First-principles data

## Pd3Au3Ga2 (space group P-62m), Li substituting for Pd, 1 in 9
r2SCAN+rVV10 results
substitutional energy: -0.1 eV

## reidite (zirconium(IV) silicate), H-on-O substitution, 1 in 16
MACE-MPA-0 (machine-learned potential) results
substitutional energy: 4.0 eV

## Cd3HgSe2Te2 (space group Amm2), P substituting for Te, 1 in 8
PBEsol results
substitutional energy: 1.3 eV

## Cs2VF6 (space group Fm-3m, #225), Fe-on-vanadium substitution, 1 in 4
r2SCAN+rVV10 results
remark: doubtful: the run may have ended in a false, metastable or unconverged electronic or spin state
substitutional energy: 3.0 eV

## CaV3Sb4 (space group Fmmm, #69), Sn-on-Sb substitution (6-fold site), 1 in 16
optPBE-vdW results
remark: doubtful: it includes the strain energy of another functional's geometry
substitutional energy: -0.2 eV

## WMoAl10 (space group P312, #149), Sn-on-Al substitution (site 1 of 5), 1 in 30
optB88-vdW results
remark: doubtful: it includes the strain energy of another functional's geometry
substitutional energy: 1.4 eV

## HgTe (space group P3221), V substituting for Hg, 1 in 12
HSE06 results
remark: doubtful: it includes the strain energy of another functional's geometry
substitutional energy: -0.9 eV

## RbKAuBi (space group Ama2, #40), Te-on-Bi substitution, 1 in 8
mBEEF results
remark: doubtful: it includes the strain energy of another functional's geometry
substitutional energy: -0.5 eV

## Y3SnC (space group R-3m, #166), S-on-C substitution, 1 in 7
PBEsol results
substitutional energy: -1.8 eV

## SrRh2Ga2 (space group Cmme, #67), Si-on-Ga substitution (4-fold site), 1 in 12
r2SCAN+D3(BJ)-ATM results
substitutional energy: -0.3 eV

## CuPN2 (space group I-42d), Al substituting for Cu, 1 in 8
PET-OMAD-S (machine-learned potential) results
substitutional energy: -0.4 eV

## Sr-åkermanite (distrontium magnesium disilicate), Lu-on-Sr substitution, 1 in 8
HSE06 results
remark: doubtful: it includes the strain energy of another functional's geometry
substitutional energy: 2.4 eV